Calculated properties

borophosphosilicate glass with three B and two P to 14 Si (modelled as Si28B6P4O75), one triplet O2 molecule, at one cell's bottleneck, in a ring of 4 Si, 1 B, 2 P and 7 O atoms, centred 1.82 Å from the nearest atom of the undisturbed glass, closest contact O to O 2.43 Å by transition-state theory on r2SCAN+rVV10 (remark: not checked against measurements; the glass is a bond-switching model; the search can miss sites where the gas takes an electron or reacts; uncertain by an order of magnitude or more; a real film may be far more permeable) → log10 of the permeability in mol/(m s Pa) (that cell's, dilute gas, 25 °C) -34.0, log10 of the permeability in mol/(m s Pa) (that cell's, dilute gas, 200 °C) -27.2, log10 of the permeability in mol/(m s Pa) (that cell's, dilute gas, 400 °C) -23.7, log10 of the permeability in mol/(m s Pa) (that cell's, dilute gas, 900 °C) -20.0
glassy SiO2 of low density, one CO2 molecule by transition-state theory on PBE0-D3(BJ) on r2SCAN+rVV10 geometries (remark: not checked against measurements; the glass is a bond-switching model; uncertain by an order of magnitude or more; a real film may be far more permeable; in some cells what the saddle joins is unconfirmed, or a lower path may be missing, or the top is approximate, as no saddle converged, or one of the path's saddles is unconfirmed, so the barrier may be too low) → log10 of the permeability in mol/(m s Pa) (dilute gas, 200 °C, median over 5 cells) -13.2, log10 of the permeability in mol/(m s Pa) (dilute gas, 400 °C, median over 5 cells) -13.6, log10 of the permeability in mol/(m s Pa) (dilute gas, 900 °C, median over 5 cells) -13.9
amorphous fluorinated silicon oxide (SiOF) with 7 at.% fluorine (simulation cell Si36F8O68), one Kr atom, passing through a ring of 11 Si and 11 O at one periodic cell's bottleneck, centred 2.11 Å from the nearest atom of the undisturbed structure, closest contact 2.88 Å between Kr of the gas and O of the glass by transition-state theory on r2SCAN+rVV10 (remark: not checked against measurements; the glass is a bond-switching model; uncertain by an order of magnitude or more; a real film may be far more permeable) → log10 of the permeability in mol/(m s Pa) (that cell's, dilute gas, 200 °C) -24.2, log10 of the permeability in mol/(m s Pa) (that cell's, dilute gas, 400 °C) -21.2, log10 of the permeability in mol/(m s Pa) (that cell's, dilute gas, 900 °C) -18.2
methylated silica glass (SiCOH) with three Si atoms per methyl group (simulation cell Si30C10O55H30), one Cl2 molecule, at the limiting aperture of a single model cell, centered 0.96 Å from the closest atom of the undeformed glass, with a nearest contact of 2.58 Å from diffusant Cl to network H by transition-state theory on r2SCAN+rVV10 (remark: not checked against measurements; the glass is a bond-switching model; may hold only below about 10^4 Pa; a lower path may be missing; uncertain by an order of magnitude or more; a real film may be far more permeable) → log10 of the permeability in mol/(m s Pa) (that cell's, dilute gas, 25 °C) -23.4
phosphosilicate glass with one P to eight Si (modelled as Si32P4O74), one Cl2 molecule, at one cell's bottleneck, centred 2.1 Å from the nearest atom of the undisturbed glass, closest contact Cl to O 2.73 Å by transition-state theory on r2SCAN+rVV10 (remark: not checked against measurements; the glass is a bond-switching model; what the saddle joins is unconfirmed; the top is approximate, as no saddle converged; uncertain by an order of magnitude or more; a real film may be far more permeable) → log10 of the permeability in mol/(m s Pa) (that cell's, dilute gas, 25 °C) -35.7, log10 of the permeability in mol/(m s Pa) (that cell's, dilute gas, 200 °C) -28.5, log10 of the permeability in mol/(m s Pa) (that cell's, dilute gas, 400 °C) -24.7, log10 of the permeability in mol/(m s Pa) (that cell's, dilute gas, 900 °C) -20.8
porous organosilicate glass (SiCOH) with two methyl groups to three Si (modelled as Si27C18O45H54), one N2 molecule, at one cell's bottleneck, centred 2.82 Å from the nearest atom of the undisturbed glass, closest contact N to H 2.87 Å by transition-state theory on r2SCAN+rVV10 (remark: not checked against measurements; the glass is a bond-switching model; may be far too high, as there is hardly a barrier; a lower path may be missing; the top is approximate, as no saddle converged; uncertain by an order of magnitude or more; a real film may be far more permeable) → log10 of the permeability in mol/(m s Pa) (that cell's, dilute gas, 25 °C) -11.4, log10 of the permeability in mol/(m s Pa) (that cell's, dilute gas, 200 °C) -11.9, log10 of the permeability in mol/(m s Pa) (that cell's, dilute gas, 400 °C) -12.1
organosilicate glass (SiCOH) with one methyl group to each Si (modelled as Si22C22O33H66), one N2 molecule by transition-state theory on PBE0-D3(BJ) on r2SCAN+rVV10 geometries (remark: not checked against measurements; the glass is a bond-switching model; uncertain by an order of magnitude or more; a real film may be far more permeable; in some cells what the saddle joins is unconfirmed, or a lower path may be missing, or the top is approximate, as no saddle converged, or the gas only turns or shifts at the saddle, or one of the path's saddles is unconfirmed, so the barrier may be too low) → log10 of the permeability in mol/(m s Pa) (dilute gas, 25 °C, median over 5 cells) -19.5, log10 of the permeability in mol/(m s Pa) (dilute gas, 200 °C, median over 5 cells) -17.6, log10 of the permeability in mol/(m s Pa) (dilute gas, 400 °C, median over 5 cells) -16.6
a-SiOC (9 at.% C, H-free, Si42C10O64 supercell), one Ar atom, diffusion bottleneck of a single cell, in an Si10C1O9 ring, centered 2.33 Å from the closest atom of the guest-free glass, closest contact d(Ar–O) = 2.57 Å by transition-state theory on r2SCAN+rVV10 (remark: not checked against measurements; the glass is a bond-switching model; uncertain by an order of magnitude or more; a real film may be far more permeable) → log10 of the permeability in mol/(m s Pa) (that cell's, dilute gas, 200 °C) -23.9, log10 of the permeability in mol/(m s Pa) (that cell's, dilute gas, 400 °C) -21.0, log10 of the permeability in mol/(m s Pa) (that cell's, dilute gas, 900 °C) -18.0
hydrogenated amorphous silicon carbide (SiC:H) with 42% H (modelled as Si40C44H60), one Ne atom, at one cell's bottleneck, centred 1.71 Å from the nearest atom of the undisturbed glass, closest contact Ne to H 1.93 Å by transition-state theory on r2SCAN+rVV10 (remark: not checked against measurements; the glass is a bond-switching model; uncertain by an order of magnitude or more; a real film may be far more permeable) → log10 of the permeability in mol/(m s Pa) (that cell's, dilute gas, 25 °C) -22.0, log10 of the permeability in mol/(m s Pa) (that cell's, dilute gas, 200 °C) -19.0, log10 of the permeability in mol/(m s Pa) (that cell's, dilute gas, 400 °C) -17.5
amorphous HfSiO4, one H2O molecule, at one cell's bottleneck, centred 1.37 Å from the nearest atom of the undisturbed glass, closest contact H to O 1.70 Å by transition-state theory on r2SCAN+rVV10 (remark: not checked against measurements; a learned potential made the glass; bonds of the glass change; for the intact gas, which may also react with the glass; the barrier is only a lower bound for its path; uncertain by an order of magnitude or more; a real film may be far more permeable) → log10 of the permeability in mol/(m s Pa) (that cell's, dilute gas, 200 °C) -20.1, log10 of the permeability in mol/(m s Pa) (that cell's, dilute gas, 400 °C) -18.8, log10 of the permeability in mol/(m s Pa) (that cell's, dilute gas, 900 °C) -17.4
amorphous Si2N2O, one He atom, at one cell's bottleneck, in a ring of 5 Si, 3 N and 2 O atoms, centred 1.58 Å from the nearest atom of the undisturbed glass, closest contact He to O 1.99 Å by transition-state theory on r2SCAN+rVV10 (remark: not checked against measurements; a learned potential made the glass; uncertain by an order of magnitude or more; a real film may be far more permeable) → log10 of the permeability in mol/(m s Pa) (that cell's, dilute gas, 25 °C) -40.3, log10 of the permeability in mol/(m s Pa) (that cell's, dilute gas, 200 °C) -30.3, log10 of the permeability in mol/(m s Pa) (that cell's, dilute gas, 400 °C) -25.2, log10 of the permeability in mol/(m s Pa) (that cell's, dilute gas, 900 °C) -20.1
amorphous SiOCN with 11% H (modelled as Si40O40N18C10H14), one triplet O2 molecule by transition-state theory on rev-vdW-DF2 on r2SCAN+rVV10 geometries (remark: not checked against measurements; the glass is a bond-switching model; the search can miss sites where the gas takes an electron or reacts; uncertain by an order of magnitude or more; a real film may be far more permeable; in some cells the barrier is only a lower bound for its path) → log10 of the permeability in mol/(m s Pa) (dilute gas, 25 °C, median over 5 cells) -25.4, log10 of the permeability in mol/(m s Pa) (dilute gas, 200 °C, median over 5 cells) -21.5, log10 of the permeability in mol/(m s Pa) (dilute gas, 400 °C, median over 5 cells) -19.4
amorphous Si4O5N2, one He atom by transition-state theory on PBE0-D3(BJ) on r2SCAN+rVV10 geometries (remark: not checked against measurements; a learned potential made the glass; uncertain by an order of magnitude or more; a real film may be far more permeable) → log10 of the permeability in mol/(m s Pa) (dilute gas, 25 °C, median over 5 cells) -19.7, log10 of the permeability in mol/(m s Pa) (dilute gas, 200 °C, median over 5 cells) -17.2, log10 of the permeability in mol/(m s Pa) (dilute gas, 400 °C, median over 5 cells) -15.9, log10 of the permeability in mol/(m s Pa) (dilute gas, 900 °C, median over 5 cells) -14.5
amorphous SiBCN containing 8 atomic percent hydrogen (modeled as Si28B24N54C8H10), one triplet O2 molecule, at the bottleneck window of one cell, a ring made up of 7 Si, 4 B and 11 N, centered 1.86 Å from the nearest atom of the guest-free glass, shortest contact r(O···H) = 2.14 Å by transition-state theory on r2SCAN+rVV10 (remark: not checked against measurements; the glass is a bond-switching model; the search can miss sites where the gas takes an electron or reacts; for the intact gas, which may also react with the glass; uncertain by an order of magnitude or more; a real film may be far more permeable) → log10 of the permeability in mol/(m s Pa) (that cell's, dilute gas, 200 °C) -23.6, log10 of the permeability in mol/(m s Pa) (that cell's, dilute gas, 400 °C) -21.1
Al2O3 in non-crystalline form, one H2 molecule, passing through a ring of 5 Al and 5 O at one periodic cell's bottleneck, centred 1.83 Å from the nearest atom of the undisturbed structure, closest contact 1.95 Å between H of the gas and O of the glass by transition-state theory on r2SCAN+rVV10 (remark: not checked against measurements; a learned potential made the glass; uncertain by an order of magnitude or more; a real film may be far more permeable) → log10 of the permeability in mol/(m s Pa) (that cell's, dilute gas, 25 °C) -48.6, log10 of the permeability in mol/(m s Pa) (that cell's, dilute gas, 200 °C) -35.6, log10 of the permeability in mol/(m s Pa) (that cell's, dilute gas, 400 °C) -29.1
amorphous Si36N22C28H54 (SiCN:H, [H] = 39 at.%), one CH4 molecule by transition-state theory on PBE0-D3(BJ) on r2SCAN+rVV10 geometries (remark: not checked against measurements; the glass is a bond-switching model; uncertain by an order of magnitude or more; a real film may be far more permeable; in some cells one of the path's saddles is unconfirmed, so the barrier may be too low) → log10 of the permeability in mol/(m s Pa) (dilute gas, 25 °C, median over 5 cells) -26.9, log10 of the permeability in mol/(m s Pa) (dilute gas, 200 °C, median over 5 cells) -22.6, log10 of the permeability in mol/(m s Pa) (dilute gas, 400 °C, median over 5 cells) -20.4
Si3N4 in non-crystalline form, one Ar atom by transition-state theory on r2SCAN on r2SCAN+rVV10 geometries (remark: not checked against measurements; a learned potential made the glass; uncertain by an order of magnitude or more; a real film may be far more permeable; in some cells a lower path may be missing, or the gas only turns or shifts at the saddle, or counted from a lower form of the glass) → log10 of the permeability in mol/(m s Pa) (dilute gas, 25 °C, median over 5 cells) -142.6, log10 of the permeability in mol/(m s Pa) (dilute gas, 200 °C, median over 5 cells) -95.2, log10 of the permeability in mol/(m s Pa) (dilute gas, 400 °C, median over 5 cells) -71.2, log10 of the permeability in mol/(m s Pa) (dilute gas, 900 °C, median over 5 cells) -47.0
Si32C16O48H32 supercell representing OSG (SiCOH) with one CH2 bridge per three oxygen bridges, one HCl molecule, diffusion bottleneck of a single cell, in an Si10C3O7 ring, centered 1.3 Å from the closest atom of the guest-free glass, closest contact d(H–O) = 1.71 Å by transition-state theory on r2SCAN+rVV10 (remark: not checked against measurements; the glass is a bond-switching model; may hold only below about 10^4 Pa; the top is approximate, as no saddle converged; uncertain by an order of magnitude or more; a real film may be far more permeable) → log10 of the permeability in mol/(m s Pa) (that cell's, dilute gas, 25 °C) -35.2
hydrogenated amorphous silicon nitride (a-SiN:H, 20 at.% H, Si44N62H26 supercell), one Ar atom, at the bottleneck found in one amorphous cell, encircled by 7 Si and 7 N atoms, centered 1.12 Å from the closest unperturbed network atom, Ar and H making the closest contact at 2.01 Å by transition-state theory on r2SCAN+rVV10 (remark: not checked against measurements; the glass is a bond-switching model; uncertain by an order of magnitude or more; a real film may be far more permeable) → log10 of the permeability in mol/(m s Pa) (that cell's, dilute gas, 25 °C) -103.1, log10 of the permeability in mol/(m s Pa) (that cell's, dilute gas, 200 °C) -70.3, log10 of the permeability in mol/(m s Pa) (that cell's, dilute gas, 400 °C) -53.7
a-C:H with a hydrogen content of 36 at.% (simulation cell C96H54), one He atom, at the diffusion bottleneck of one model cell, within a ring of 26 carbon atoms, centred 1.47 Å from the nearest atom of the undistorted glass, with a closest contact of 1.81 Å between He and H by transition-state theory on r2SCAN+rVV10 (remark: not checked against measurements; the glass is a bond-switching model; uncertain by an order of magnitude or more; a real film may be far more permeable) → log10 of the permeability in mol/(m s Pa) (that cell's, dilute gas, 25 °C) -22.8, log10 of the permeability in mol/(m s Pa) (that cell's, dilute gas, 200 °C) -19.3, log10 of the permeability in mol/(m s Pa) (that cell's, dilute gas, 400 °C) -17.5
amorphous SiO2 with one OH group to six Si (modelled as Si36O75H6), one CO2 molecule by transition-state theory on PBE0-D3(BJ) on r2SCAN+rVV10 geometries (remark: not checked against measurements; the glass is a bond-switching model; may hold only below about 10^4 Pa; uncertain by an order of magnitude or more; a real film may be far more permeable; in some cells a lower path may be missing) → log10 of the permeability in mol/(m s Pa) (dilute gas, 25 °C, median over 5 cells) -26.3